First-principles data

Formula, Space group, System, Method, Remark, Isotropic HFCC of ⁸⁹Y [MHz], ⁸⁹Y uniaxial hyperfine constant (A∥ − a_iso)/2 [MHz]
cubic Y2O3, Ia-3, "N on O's site next to interstitial H, charge -1, spin 1/2, about C1 symmetry, nucleus: Y with 6 O at 2.24 to 2.39 Å, 3.75 Å from the atom with the most spin", PBEsol on HSE06 geometries, "hardly checked against measurements for such a metal; this charge is never the stable one; the orbital term is left out, and may be large; the isotropic part lacks core polarization", -28.3, -2.63